First-principles data

HSE06-D3//r2SCAN+rVV10 run on Zr(NEtMe)4 adsorbed on Si(111), with one Cl on each top Si atom, coverage 0.65 per nm², intact (remark: not checked against measurements; the gap nearly closes, so it's sensitive to the cell and method) finished: adsorption energy E_ads (negative = exothermic) = -0.77 eV
rev-vdW-DF2//r2SCAN+rVV10 run on bare anatase TiO2(101), reaction ZnEt* → Zn* + Et* (further dissociation; following ZnEt2 → ZnEt* + Et*; the grafted Zn is bonded to two O of the surface), 1.16 nm² cell (remark: not checked against measurements; a lower path may exist) finished: ΔE‡ = 1.49 eV, activation energy of the reverse reaction = 0.02 eV
DD-RSH-CAM run on rocksalt PbSe in Fm-3m, Nb_Pb (remark: spin-orbit coupling matters here, and is left out; a less sure level; less sure for a partly filled d or f shell; a charge may not be stable; this method missed its lab check) finished: (+3/+2) triple donor level above the valence band = 0.27 eV, (+3/+2) triple donor level below the conduction band = 0.27 eV, (+2/+1) double donor level above the valence band = 0.40 eV, (+2/+1) double donor level below the conduction band = 0.14 eV
optB88-vdW//rev-vdW-DF2 run on reaction Co(acac)2(g) + 1.269 Al(CH3)3(g) → Co(s) + 1.269 Al(acac)(CH3)2(g) + 0.6538 CHCCHCO(g) + 0.4038 CO2(g) + 1.904 CH4(g), acac: acetylacetonate (remark: this method missed its lab check, putting depositions too far uphill) finished: electronic contribution to the reaction energy = -1.53 eV, reaction Gibbs energy at 200 °C with all gaseous species at partial pressures of 1 bar = -2.96 eV, reaction Gibbs energy at 300 °C with all gaseous species at partial pressures of 1 bar = -3.23 eV, reaction Gibbs energy at 400 °C with all gaseous species at partial pressures of 1 bar = -3.50 eV
r2SCAN on HSE06 geometries run on wurtzite AlN in P63mc, S on N's site next to a vacancy of N, charge +1, spin 1/2, about C1 symmetry, nucleus: Al with 3 N at 1.88 to 1.90 Å, 2.67 Å from the atom with the most spin (remark: the isotropic part lacks core polarization) finished: ²⁷Al isotropic hyperfine coupling constant = 119 MHz, b(²⁷Al) = (A∥ − A_iso)/2 = 15.4 MHz
optB88-vdW//rev-vdW-DF2 run on SiH2Cl2 on Si-terminated NiSi2(111) with 8.7 Cl atoms per nm² preadsorbed, 1.15 nm² cell (remark: the same calculation in rev-vdW-DF2 missed its lab check on clean surfaces; the surface itself rearranges) finished: E_ads (negative if bound) = -0.37 eV, ΔE_ads relative to the clean surface (positive = weaker adsorption) = 0.08 eV
DD-RSH-CAM run on ordered In0.125Al0.875N in Cm, Pt_Al, an ordered alloy, on the 2a site with 4 N neighbours at a mean 1.91 Å (remark: a charge may not be stable) finished: highest thermodynamically stable charge state = 3 e
LAK ΔSCF on r2SCAN geometries run on amorphous In-Ga-Zn-O (In:Ga:Zn = 1:2:1), O atom (neighbours Ga at 1.84 Å (which has 4 O), Zn at 1.91 Å (4 O), In at 2.15 Å (5 O)), defect-free, quenched sample 6 (remark: not checked against measurements; a learned potential made the glass) finished: oxygen 1s core-level binding energy minus its mean value in the film without defects = 0.06 eV
DFT-r2SCAN run on amorphous In-Ga-Zn-O (In:Ga:Zn = 4:1:1), In atom (bonded to 5 O; 3.15 Å from the defect) at an O vacancy holding one H (charge +1; as H on metal; the missing O was bonded to 3 In; nearest metals In at 2.1 Å, In at 2.3 Å, In at 2.5 Å, In at 3.1 Å and In at 3.2 Å) (remark: not checked against measurements; a learned potential made the glass; without the cell's charged background, about 0.2 eV higher per unit of positive charge; with the core hole its sign may differ) finished: initial-state ΔBE(In 1s) vs. the In mean in the defect-free film = 0.00 eV, defect-induced initial-state shift in the In 1s binding energy of the same atom = 0.19 eV
transition-state theory on rev-vdW-DF2//r2SCAN+rVV10 run on α-quartz SiO2(10-10) with 7.6 vicinal silanols per 100 Å², etch step (*O)2SiF2 + HCl(g) → (*O)SiClF2 + *OH (HCl breaking the Si-O back bond; once the site has reacted with 1 HF), 1.31 nm² cell (remark: r2SCAN+rVV10 missed its lab check on barriers) finished: log₁₀ of the barrier-crossing rate (s⁻¹ per free site) from the gas phase at 25 °C and 1 Torr = -17.0, log₁₀ of the barrier-crossing rate (s⁻¹ per free site) from the gas phase at 250 °C and 1 Torr = -8.9, log₁₀ of the barrier-crossing rate (s⁻¹ per free site) from the gas phase at 600 °C and 1 Torr = -4.5, log10 of the rate constant in s⁻¹ for passage from the adsorbed state through the TS at 25 °C = -13.3, log10 of the rate constant in s⁻¹ for passage from the adsorbed state through the TS at 250 °C = -2.6, log10 of the rate constant in s⁻¹ for passage from the adsorbed state through the TS at 600 °C = 3.1
transition-state theory on HSE06-D3(BJ)//r2SCAN+rVV10 with a ωB97M-V cluster correction run on H-covered 4H-SiC(11-20), reaction Al(CH3)3(g) + H* → Al(CH3)2* + CH4(g) (exchange with a surface group; the two bonds swap partners) at a surface Si atom, 1.07 nm² cell (remark: not checked against measurements) finished: log10 of the barrier-crossing rate in s⁻¹ per vacant site from the gas phase at 1100 °C and 1 Torr = -3.7, log10 of the barrier-crossing rate in s⁻¹ per vacant site from the gas phase at 1350 °C and 1 Torr = -2.9, log10 of the barrier-crossing rate in s⁻¹ per vacant site from the gas phase at 1600 °C and 1 Torr = -2.2, lg(k/s⁻¹) for passage over the barrier from the adsorbed state at 1100 °C = 5.2, lg(k/s⁻¹) for passage over the barrier from the adsorbed state at 1350 °C = 6.3, lg(k/s⁻¹) for passage over the barrier from the adsorbed state at 1600 °C = 7.1
DFT-r2SCAN run on Zn diffusion along the coincidence interface of Ru(0001) with O-terminated α-quartz SiO2(0001), matched at 13:4 surface cells, rotated by 13.9°, SiO2 strained by -0.9% and -0.9% (remark: this method missed its lab check; an idealized interface) finished: energy of substitutional Zn above the most favourable Zn configuration there = 0.21 eV, energy of the Zn_Ru–v_Ru pair above the most favourable Zn configuration there = 0.45 eV